crystal & symmetry & case & functional & remark & result \\
\hline
Pd5TlAs & P4/mmm & - & RPBE & - & adsorption energy of S by RPBE -0.782 eV; adsorption energy of H less that of S by RPBE 0.32 eV \\
Li2PdO3 & C2/m & - & r²SCAN+rVV10 & - & density 5.24 g/cm³; cohesive energy 4.19 eV/atom \\
LiBiSn3Te5 & R3m & - & HSE06 hybrid DFT & - & calculated least direct gap 0.45 eV; calculated band gap with spin-orbit coupling 0.00 eV \\
PrCr2Al20 & Fd-3m & - & r2SCAN meta-GGA & - & spin polarisation of the current, negative for the minority spin -11 %; lowest plasma frequency of any direction 3.04 eV; highest plasma frequency of any direction 3.04 eV; resistivity times mean free path 23.2 10⁻¹⁶ Ω m²; resistivity times mean free path, along the best axis 23.2 10⁻¹⁶ Ω m²; resistivity times mean free path, along the worst axis 23.2 10⁻¹⁶ Ω m² \\
AlSiTe3 & P-31m & - & G0W0 with spin-orbit coupling & - & calculated band gap 1.64 eV \\
YMoC2 & Pnma & - & r2SCAN meta-GGA & - & shear modulus 112 GPa; Young's modulus 284 GPa \\
V5Si4 & P41212 & - & r2SCAN meta-GGA & - & bulk modulus 172 GPa \\
Cu2HgGeSeS3 & Cm & (110)-oriented surface & r²SCAN+rVV10 & about 0.3 eV more on a face of like energy; a learned potential puts a cut that couldn't be used 0.10 J/m² lower & semilocal electron affinity 4.70 eV; semilocal ionisation energy 4.94 eV \\
BeZnGe2Sb4 & I-42m & - & HSEsol & - & magnetic moment 0.00 μB/atom \\
distrontium germanide & Pnma & - & vdW-DF-cx & - & density 4.23 g/cm³; energy above competing phases -49 meV/atom \\
PbZr4N3 & P63/mmc & - & r2SCAN meta-GGA & - & calculated band gap 0.00 eV \\
CuGa2(SeO3)4 & P21/c & - & r²SCAN+U+rVV10 & - & barrier to sliding 6.90 meV/Å² \\
DyPdCu4 & F-43m & - & r2SCAN meta-GGA & - & formation energy -0.38 eV/atom \\
YNiRh2B & P4/mmm & (212)-oriented surface, spin-restricted & r2SCAN meta-GGA & - & work function 4.03 eV \\
Sr2GeSiAs4 & I-4 & - & r²SCAN+rVV10 & - & volume 25.6 Å³/atom \\
Cr8Ti7SnF48 & I4/mmm & - & r²SCAN+U & the magnetic order is undecided & magnetic moment 0.25 μB/atom \\
Mg3Rh4As & I4/mmm & (116)-oriented surface & r2SCAN meta-GGA & - & surface energy 1.72 J/m2 \\
AgZnGaSe3 & Cm & neutral Ag vacancy & r²SCAN+rVV10 & - & change of the net moment by a vacancy 0.00 μB \\
Pd3Te8 & R-3 & - & r2SCAN meta-GGA & - & formation energy -0.23 eV/atom \\
platinum monoboride & R-3m & (01-12)-oriented surface & DFT (PBEsol) & - & surface energy 1.67 J/m2 \\
Rb24La7WSb16O48 & Cm & - & HSE06 hybrid DFT & - & calculated band gap 1.51 eV \\
La5AsS4 & I4/mmm & - & r²SCAN+rVV10 & - & shear modulus 44 GPa; Young's modulus 113 GPa \\
VTe2I2 & C2/m & - & r²SCAN+D4 & - & formation energy -0.34 eV/atom \\
Ca6Pb5 & Ibam & - & r²SCAN+rVV10, with faces that a learned potential relaxed and DFT didn't & - & formation energy of a 5 nm particle, from slabs that a learned potential relaxed and DFT didn't -0.462 eV per atom \\